DFT results

With r²SCAN, we obtain for FeRh6Al3 [P21/m] (remark: the magnetic order is undecided) a site magnetic moment (max.) of 3.47 μ_B, a magnetisation μ_0M of 0.00 T, an absolute value of the spin polarization at E_F of 0.00 % and an energy advantage of parallel spin alignment over the best alternative arrangement of -2 meV per magnetic atom. Calculations on a (102)-oriented surface of Mn3NiP2 [Pmc21] with RPBE yield a DFT-RPBE adsorption energy E_ad of molecularly adsorbed N2 of -0.20 eV.